Calculated properties

| Compound | Symmetry | Functional | Result |
|---|---|---|---|
| C36 TiCr2 | #194 | r2SCAN | electron occupation of the 3d subshell per titanium atom 2.8; band center ε_3d − EF of occupied Ti states -1.39 eV; electron occupation of the 3d subshell per chromium atom 5.2; band center ε_3d − EF of occupied Cr states -1.77 eV |
| LaNi3Pt2 | #191 | r2SCAN | electron occupation of the 5d subshell per lanthanum atom 2.2; band center ε_5d − EF of occupied La states -3.10 eV; electron occupation of the 4f subshell per lanthanum atom 0.2; band center ε_4f − EF of occupied La states -2.11 eV; electron occupation of the 3d subshell per nickel atom 8.8; band center ε_3d − EF of occupied Ni states -1.72 eV |
| La6P3TeS2 | C2/m | r2SCAN+rVV10 | electron occupation of the 5d subshell per lanthanum atom 2.0; electron occupation of the 4f subshell per lanthanum atom 0.2; band center ε_4f − EF of occupied La states -2.40 eV; electron occupation of the 3p subshell per phosphorus atom 3.8; band center ε_3p − EF of occupied P states -2.59 eV; electron occupation of the 5s subshell per tellurium atom 1.5 |
| Ti2Nb4Al3C3 | #15 | r2SCAN | electron occupation of the 3d subshell per titanium atom 2.8; band center ε_3d − EF of occupied Ti states -2.38 eV; electron occupation of the 4d subshell per niobium atom 4.1; band center ε_4d − EF of occupied Nb states -3.05 eV; electron occupation of the 3p subshell per aluminum atom 2.2; band center ε_3p − EF of occupied Al states -2.82 eV |
| TiTaNi | #70 | r2SCAN | electron occupation of the 3d subshell per titanium atom 2.9; band center ε_3d − EF of occupied Ti states -1.67 eV; electron occupation of the 5d subshell per tantalum atom 4.2; band center ε_5d − EF of occupied Ta states -2.10 eV; electron occupation of the 3d subshell per nickel atom 8.7; band center ε_3d − EF of occupied Ni states -2.76 eV |
| CaCu9Zn2 | #141 | r2SCAN | electron occupation of the 3d subshell per copper atom 9.8; band center ε_3d − EF of occupied Cu states -3.11 eV; electron occupation of the 3d subshell per zinc atom 10; band center ε_3d − EF of occupied Zn states -7.70 eV |
| Cs3CuZn2F9 | #12 | r2SCAN+U | electron occupation of the 5p subshell per cesium atom 5.9; Cs 5p-band center vs. VBM (occupied states) -4.98 eV; electron occupation of the 3d subshell per copper atom 9.1; Cu 3d-band center vs. VBM (occupied states) -2.88 eV; electron occupation of the 3d subshell per zinc atom 10; Zn 3d-band center vs. VBM (occupied states) -3.90 eV |
| C14H18Cl2N2Pt | #14 | r2SCAN+rVV10 | electron occupation of the 2p subshell per nitrogen atom 3.4; N 2p-band center vs. VBM (occupied states) -5.69 eV; electron occupation of the 1s subshell per hydrogen atom 0.7; H 1s-band center vs. VBM (occupied states) -5.53 eV; electron occupation of the 5d subshell per platinum atom 8.5; Pt 5d-band center vs. VBM (occupied states) -1.79 eV |
| Sc3Ru3GaGe2 | #189 | r2SCAN | electron occupation of the 4p subshell per gallium atom 2.3; band center ε_4p − EF of occupied Ga states -2.89 eV; electron occupation of the 4s subshell per germanium atom 1.4; band center ε_4s − EF of occupied Ge states -8.94 eV; electron occupation of the 4p subshell per germanium atom 3.1; band center ε_4p − EF of occupied Ge states -2.83 eV |
| Ti2Ni3Sn2 | R3m | r2SCAN | electron occupation of the 3d subshell per titanium atom 2.9; band center ε_3d − EF of occupied Ti states -2.21 eV; electron occupation of the 3d subshell per nickel atom 8.9; band center ε_3d − EF of occupied Ni states -2.31 eV; electron occupation of the 5s subshell per tin atom 1.4; band center ε_5s − EF of occupied Sn states -8.57 eV |
| Rh2AlSi | #63 | r2SCAN | electron occupation of the 4d subshell per rhodium atom 8.5; band center ε_4d − EF of occupied Rh states -3.26 eV; electron occupation of the 3p subshell per aluminum atom 2.1; band center ε_3p − EF of occupied Al states -4.40 eV; electron occupation of the 3p subshell per silicon atom 2.6; band center ε_3p − EF of occupied Si states -5.01 eV |
| ordered Sr0.5Ca0.5Pd | #123 | r2SCAN | electron occupation of the 4d subshell per palladium atom 9.7; band center ε_4d − EF of occupied Pd states -2.44 eV |
| Sc3NiPd | #11 | r2SCAN | electron occupation of the 3d subshell per scandium atom 1.8; band center ε_3d − EF of occupied Sc states -1.76 eV; electron occupation of the 3d subshell per nickel atom 8.9; band center ε_3d − EF of occupied Ni states -2.28 eV; electron occupation of the 4d subshell per palladium atom 9.3; band center ε_4d − EF of occupied Pd states -3.67 eV |
| C17H8AgF3N2O3S | #2 | r2SCAN+rVV10 | electron occupation of the 2p subshell per fluorine atom 5.1; F 2p-band center vs. VBM (occupied states) -6.52 eV |
| Ba2ZnP2 | #36 | r2SCAN+rVV10 | electron occupation of the 5p subshell per barium atom 6.0; Ba 5p-band center vs. VBM (occupied states) -13.29 eV; electron occupation of the 3d subshell per zinc atom 10; Zn 3d-band center vs. VBM (occupied states) -7.25 eV; electron occupation of the 3p subshell per phosphorus atom 4.9; P 3p-band center vs. VBM (occupied states) -1.76 eV |
| SrY2In3 | #123 | r2SCAN | electron occupation of the 4d subshell per yttrium atom 2.1; band center ε_4d − EF of occupied Y states -2.09 eV; electron occupation of the 5s subshell per indium atom 1.3; band center ε_5s − EF of occupied In states -5.66 eV; electron occupation of the 5p subshell per indium atom 2.4; band center ε_5p − EF of occupied In states -1.93 eV |